We ran DFT-r2SCAN on a Ga atom (bonded to 5 O; 3.65 Å from the defect) at interstitial H (charge +1; as a hydroxyl; nearest metals Zn at 2.4 Å, In at 2.6 Å, In at 2.7 Å, In at 2.8 Å and In at 2.8 Å) in amorphous InGaZnO4 quenched at 3 K/ps (remark: such values missed their lab check; a learned potential made the glass) and found that its ⁷¹Ga quadrupolar coupling constant C_Q is 16.3 MHz and its asymmetry η_Q of the quadrupole coupling tensor is 0.19.